rev-vdW-DF2 run on pristine (111) facet of Au, ordered monolayer of the phosphonic acid C11H25O3P (R-PO(OH)2 → RPO3H* + ½ H2, R = undecyl), coverage 4.58 molecules nm⁻², 1 per surface cell (remark: without the herringbone reconstruction) finished: N_gauche in the tails = 0 per cell, ⟨N_bonds⟩ (molecule–surface) = 2 per molecule, average adsorbate–substrate bond length d(O–Au) = 2.27 angstrom
rev-vdW-DF2 run on pristine (111) facet of Ag, ordered monolayer of the amine C10H6F17N (R-NH2 → RNH2*, R = 1H,1H,2H,2H-perfluorodecyl), coverage 2.32 molecules nm⁻², 1 per surface cell finished: N_gauche in the tails = 0 per cell, ⟨N_bonds⟩ (molecule–surface) = 1 per molecule, adsorbate–substrate bond distance r(N–Ag) = 2.43 angstrom
rev-vdW-DF2 run on bare NiAl(110) surface, ordered monolayer of the phosphonic acid C8H19O3P (R-PO(OH)2 → RPO3H* + ½ H2, R = octyl), coverage 4.33 molecules nm⁻², 1 per surface cell finished: N_gauche in the tails = 0 per cell, ⟨N_bonds⟩ (molecule–surface) = 2 per molecule, average adsorbate–substrate bond length d(O–Al) = 1.90 angstrom
rev-vdW-DF2 run on pristine (0001) facet of Re, ordered monolayer of the carboxylic acid C5H10O2 (R-COOH → RCOO* + ½ H2, R = butyl), coverage 5.08 molecules nm⁻², 1 per surface cell finished: N_gauche in the tails = 0 per cell, ⟨N_bonds⟩ (molecule–surface) = 2 per molecule, average adsorbate–substrate bond length d(O–Re) = 2.13 angstrom
rev-vdW-DF2 run on hydroxylated α-Al2O3(0001), with 15.3 bridging OH per nm², ordered monolayer of the aminosilane C16H34F3NSi (O-H* + R-SiMe2(NMe2) → O-SiMe2R* + HNMe2, R = 12,12,12-trifluorododecyl), 3.41 molecules per nm², 2 per cell finished: N_gauche in the tails = 1 per cell, ⟨N_bonds⟩ (molecule–surface) = 1 per molecule, average adsorbate–substrate bond length d(Si–O) = 1.69 angstrom
rev-vdW-DF2 run on bare WC(0001), ending in W, ordered monolayer of the phosphonic acid C18H39O3P (R-PO(OH)2 → RPO3H* + ½ H2, R = octadecyl), 3.9 molecules per nm², 2 per cell finished: N_gauche in the tails = 0 per cell, ⟨N_bonds⟩ (molecule–surface) = 3 per molecule, average adsorbate–substrate bond length d(O–W) = 2.26 angstrom
rev-vdW-DF2 run on pristine (0001) facet of Ru, ordered monolayer of the carboxylic acid C19H38O2 (R-COOH → RCOO* + ½ H2, R = octadecyl), coverage 3.97 molecules nm⁻², 1 per surface cell finished: N_gauche in the tails = 0 per cell, ⟨N_bonds⟩ (molecule–surface) = 2 per molecule, average adsorbate–substrate bond length d(O–Ru) = 2.10 angstrom
rev-vdW-DF2 run on bare Ir(111), ordered monolayer of the phosphonic acid C11H26NO3P (R-PO(OH)2 → RPO3H* + ½ H2, R = 11-aminoundecyl), 5.24 molecules per nm², 1 per cell finished: N_gauche in the tails = 0 per cell, ⟨N_bonds⟩ (molecule–surface) = 2 per molecule, average adsorbate–substrate bond length d(O–Ir) = 2.17 angstrom
rev-vdW-DF2 run on pristine (111) facet of Rh, ordered monolayer of the carboxylic acid C7H5F9O2 (R-COOH → RCOO* + ½ H2, R = 1H,1H,2H,2H-perfluorohexyl), coverage 2.68 molecules nm⁻², 1 per surface cell finished: N_gauche in the tails = 0 per cell, ⟨N_bonds⟩ (molecule–surface) = 2 per molecule, average adsorbate–substrate bond length d(O–Rh) = 2.08 angstrom
rev-vdW-DF2 run on pristine (111) facet of Ni, ordered monolayer of the carboxylic acid C7H5F9O2 (R-COOH → RCOO* + ½ H2, R = 1H,1H,2H,2H-perfluorohexyl), coverage 3.21 molecules nm⁻², 1 per surface cell finished: N_gauche in the tails = 0 per cell, ⟨N_bonds⟩ (molecule–surface) = 2 per molecule, average adsorbate–substrate bond length d(O–Ni) = 1.94 angstrom
rev-vdW-DF2 run on bare Cu(110), ordered monolayer of the amine C10H6F17N (R-NH2 → RNH2*, R = 1H,1H,2H,2H-perfluorodecyl), 3.19 molecules per nm², 2 per cell finished: N_gauche in the tails = 0 per cell, ⟨N_bonds⟩ (molecule–surface) = 1 per molecule, average adsorbate–substrate bond length d(N–Cu) = 2.10 angstrom
rev-vdW-DF2 run on α-quartz SiO2(0001) with 9.7 geminal silanols per nm², ordered monolayer of the aminosilane C10H16F9NSi (O-H* + R-SiMe2(NMe2) → O-SiMe2R* + HNMe2, R = 1H,1H,2H,2H-perfluorohexyl), 2.44 molecules per nm², 2 per cell finished: N_gauche in the tails = 0 per cell, ⟨N_bonds⟩ (molecule–surface) = 1 per molecule, average adsorbate–substrate bond length d(Si–O) = 1.69 angstrom
rev-vdW-DF2 run on 4H-SiC (0001) bearing a single OH on each uppermost Si atom, ordered monolayer of the aminosilane C15H35NOSi (O-H* + R-SiMe2(NMe2) → O-SiMe2R* + HNMe2, R = 11-hydroxyundecyl), coverage 3.05 molecules nm⁻², 1 per surface cell (remark: on the hexagonally stacked one of this polytype's two terraces) finished: N_gauche in the tails = 0 per cell, ⟨N_bonds⟩ (molecule–surface) = 1 per molecule, adsorbate–substrate bond distance r(Si–O) = 1.68 angstrom
rev-vdW-DF2 run on bare tetragonal SrTiO3(001), SrO-ended, ordered monolayer of the thiol C10H5F17S (R-SH → RS* + H*, R = 1H,1H,2H,2H-perfluorodecyl, H* on a surface anion), 3.3 molecules per nm², 1 per cell finished: N_gauche in the tails = 0 per cell, ⟨N_bonds⟩ (molecule–surface) = 2 per molecule, average adsorbate–substrate bond length d(S–Sr) = 3.03 angstrom
rev-vdW-DF2 run on bare TiC(100) surface, ordered monolayer of the phosphonic acid C8H19O3P (R-PO(OH)2 → RPO3H* + ½ H2, R = octyl), coverage 3.57 molecules nm⁻², 1 per surface cell finished: N_gauche in the tails = 0 per cell, ⟨N_bonds⟩ (molecule–surface) = 2 per molecule, average adsorbate–substrate bond length d(O–Ti) = 2.06 angstrom
rev-vdW-DF2 run on bare RuO2(110), ordered monolayer of the carboxylic acid C9H18O2 (R-COOH → RCOO* + H*, R = octyl, H* on a surface anion), 2.55 molecules per nm², 1 per cell (remark: r2SCAN+rVV10's magnetism here may be an artefact; without spin, though the layer may be magnetic) finished: N_gauche in the tails = 0 per cell, ⟨N_bonds⟩ (molecule–surface) = 2 per molecule, average adsorbate–substrate bond length d(O–Ru) = 2.09 angstrom
rev-vdW-DF2 run on clean h-La2O3(0001) surface, ordered monolayer of the thiol C10H5F17S (R-SH → RS* + H*, R = 1H,1H,2H,2H-perfluorodecyl, H* on a surface anion), coverage 3.74 molecules nm⁻², 2 per surface cell (remark: includes a rearrangement of the surface) finished: N_gauche in the tails = 0 per cell, ⟨N_bonds⟩ (molecule–surface) = 3 per molecule, average adsorbate–substrate bond length d(S–La) = 3.06 angstrom
rev-vdW-DF2 run on pristine (111) facet of Al, ordered monolayer of the alcohol C4H10O (R-OH → RO* + ½ H2, R = butyl), coverage 4.84 molecules nm⁻², 1 per surface cell finished: N_gauche in the tails = 0 per cell, ⟨N_bonds⟩ (molecule–surface) = 2 per molecule, average adsorbate–substrate bond length d(O–Al) = 1.95 angstrom
rev-vdW-DF2 run on bare monoclinic ZrO2(001) substrate, ordered monolayer of the alcohol C10H5F17O (R-OH → RO* + H*, R = 1H,1H,2H,2H-perfluorodecyl, H* on a surface anion), coverage 1.86 molecules nm⁻², 1 per surface cell (remark: the reference surface relaxed to a lower form) finished: N_gauche in the tails = 0 per cell, ⟨N_bonds⟩ (molecule–surface) = 1 per molecule, adsorbate–substrate bond distance r(O–Zr) = 2.03 angstrom
rev-vdW-DF2 run on pristine (110) facet of Ta, ordered monolayer of the phosphonic acid C11H26NO3P (R-PO(OH)2 → RPO3H* + ½ H2, R = 11-aminoundecyl), coverage 5.21 molecules nm⁻², 2 per surface cell finished: N_gauche in the tails = 0 per cell, ⟨N_bonds⟩ (molecule–surface) = 3 per molecule, average adsorbate–substrate bond length d(O–Ta) = 2.27 angstrom
rev-vdW-DF2 run on wurtzite ZnO, clean (10-10) surface, ordered monolayer of the carboxylic acid C12H22O2 (R-COOH → RCOO* + H*, R = undec-10-enyl, H* on a surface anion), coverage 2.98 molecules nm⁻², 1 per surface cell finished: N_gauche in the tails = 0 per cell, ⟨N_bonds⟩ (molecule–surface) = 2 per molecule, average adsorbate–substrate bond length d(O–Zn) = 2.01 angstrom
rev-vdW-DF2 run on bare GaN(10-10), ordered monolayer of the carboxylic acid C19H38O2 (R-COOH → RCOO* + H*, R = octadecyl, H* on a surface anion), 4.06 molecules per nm², 2 per cell finished: N_gauche in the tails = 0 per cell, ⟨N_bonds⟩ (molecule–surface) = 1.5 per molecule, average adsorbate–substrate bond length d(O–Ga) = 1.95 angstrom
rev-vdW-DF2 run on H-passivated Si(110) surface with one H per top-layer Si, ordered monolayer of the alkene C14H28 (Si-H* + R-CH=CH2 → Si-CH2CH2R*, R = dodecyl), coverage 4.79 molecules nm⁻², 2 per surface cell finished: N_gauche in the tails = 0 per cell, ⟨N_bonds⟩ (molecule–surface) = 1 per molecule, average adsorbate–substrate bond length d(C–Si) = 1.92 angstrom
rev-vdW-DF2 run on pristine (110) facet of Nb, ordered monolayer of the carboxylic acid C13H26O2 (R-COOH → RCOO* + ½ H2, R = dodecyl), coverage 5.21 molecules nm⁻², 2 per surface cell (remark: a carboxylate has bent over, and binds through its carbon too) finished: N_gauche in the tails = 0 per cell, ⟨N_bonds⟩ (molecule–surface) = 8 per molecule, average adsorbate–substrate bond length d(O–Nb) = 2.21 angstrom, average adsorbate–substrate bond length d(C–Nb) = 2.50 angstrom